First-principles data

| Compound | Functional | Remark | Enthalpy change of the reaction at 298 K [kJ/mol] |
|---|---|---|---|
| protonolysis reaction MoO2Br2(g) + CH3CH2OH(g) → MoO2(CH3CH2O)Br(g) + HBr(g) | PBE0-D3(BJ)//ωB97X-D3(BJ) | the same calculation in ωB97M-V missed its lab check on transition metals' reaction enthalpies | 8.0 |
| gas-phase abstraction MoH2(EtCp)2 + H → MoH2(cyclo[C(CH2CH2)CHCHCHCH])(EtCp) + H2 | PW6B95-D3(BJ)//ωB97X-D3(BJ) | the same calculation in ωB97M-V missed its lab check on transition metals' reaction enthalpies | -10.1 |